First-principles data

Calculations on Rh(001) on YAlO3(001) (orthorhombic perovskite structure) with r²SCAN+rVV10 (remark: this method failed a lab check: a work of adhesion's change between two substrates) yield an interfacial work of separation of 1.68 J/m², a work of adhesion (limited to the metal's work of cohesion) of 1.68 J/m² and a contact angle of 117 deg.

With DFT-r2SCAN, we obtain for InSrTlO4 (P21/m) (partner: Pt(111)) a W_adh with Pt(111) (DFT, r²SCAN) of 1.88 J/m², a Wad/W_coh with Pt(111) (r2SCAN) of 0.55 and an interface energy γ_int with the (111) face of platinum from r²SCAN of 0.88 J/m².

With r²SCAN+rVV10, we obtain for Fm-3m TiC(100) on Fm-3m Li3Sb(100) (remark: this method failed a lab check: work of separation) an interfacial work of separation of 0.980 J/m².

With r²SCAN+rVV10 with HSE06 band edges, we obtain for a P63mc beryllium oxide (0001)A/R-3m Ba3P2O8(0001) heterostructure a valence band offset Ev(film) − Ev(substrate) of 0.989 eV and a conduction band offset Ec(film) − Ec(substrate) of 3.53 eV.

With r²SCAN+rVV10 with HSE06 band edges, we obtain for a F-43m gallium arsenide (111)A/R3m indium monoselenide (0001) heterostructure, coincidence cell 2 a valence band offset Ev(film) − Ev(substrate) of 1.30 eV and a conduction band offset Ec(film) − Ec(substrate) of 1.49 eV.

Calculations on the β-YF3-structured yttrium fluoride (111)–hafnium(0001) interface with r²SCAN+rVV10 with HSE06 band edges yield a Schottky barrier to the conduction band of 2.87 eV.

Calculations on Pnma TiSi(210) on Fm-3m CaO(100) with r²SCAN+rVV10 (remark: this method failed a lab check: work of separation) yield an interfacial work of separation of 0.998 J/m².

With r²SCAN+rVV10 with HSE06 band edges, we obtain for Fm-3m cobalt disilicide (110)/P42/nmc zirconia(100), coincidence cell 2 (remark: this method failed a lab check: a barrier's change between two metals on one substrate) a Schottky barrier to the conduction band of 1.63 eV and a Schottky barrier to the valence band of 4.06 eV.

With r²SCAN+rVV10 with HSE06 band edges, we obtain for Pnma Ru4Si3(001)/Pmc21 AlGaN2(010) [wurtzite (10-10)] (remark: this method failed a lab check: a barrier's change between two metals on one substrate) a Schottky barrier to the conduction band of 1.90 eV and a Schottky barrier to the valence band of 2.49 eV.

Calculations on Zr3NbN (Pm-3m) (partner: Mg(0001)) with DFT-r2SCAN yield a W_adh with Mg(0001) (DFT, r²SCAN) of 2.09 J/m² and a Wad/W_coh with Mg(0001) (r2SCAN) of 1.71.

Calculations on a C2/m indium germanate (110)/P63/mmc molybdenum disulfide (0001) heterostructure with r²SCAN+rVV10 with HSE06 band edges yield a valence band offset Ev(film) − Ev(substrate) of -3.18 eV and a conduction band offset Ec(film) − Ec(substrate) of -0.749 eV.

Calculations on GaTlO3 (C2/m) with r²SCAN+rVV10 yield an E_f of -1.45 eV/atom.